At the PBE level, the (100) surface of PbPd2As2 (space group P4/nmm) (6.6 Å film) shows a mean distance to the nearest neighbour of 2.596 Å, a distance between the film's outermost nuclei of 5.063 Å and a shortest distance between two atoms of 2.451 Å.